Simulation summary

* C3H10I3NO3Pb (C2): r²SCAN+rVV10 stiffness coefficient c44 2.5 GPa, stiffness coefficient c55 2.1 GPa, stiffness coefficient c66 7.3 GPa, stiffness coefficient c15 0.3 GPa, stiffness coefficient c25 1.2 GPa, stiffness coefficient c35 -1.2 GPa